Calculated properties

spin-polarized r2SCAN+rVV10 on geometries relaxed without spin gives a shorted capacitor of polar (Pca21) Hf0.5Zr0.5O2 (001) between Ti-ended TiN(111) electrodes (8 cation planes thick, ordered alloy, rock-salt TiN strained to fit the film, single domain, polarization counted from cubic fluorite, with Sn in place of all the outermost cations at its top interface, polarized toward the top interface) (remark: the same calculation in HSE06 missed its lab check; an interface reacted) a Schottky barrier for electrons Φ<sub>Bn</sub> (P away from the contact) of 1.01 eV, a φ<sub>Bn</sub> at the interface where P points from the film into the electrode of 1.77 eV, an E<sub>F</sub> − E<sub>V</sub> at the interface that the polarisation points away from of 3.64 eV and a hole barrier Φ<sub>h</sub> at the interface with positive bound polarization charge of 2.88 eV.